Simulation summary

* MgSnC₂O₆ in R3̄, Ga substitutional on C (Ga_C), on 1 of 14 sublattice sites: AM05 net μ_spin per cell 1 μ_B, maximum local spin moment 0.125 μ_B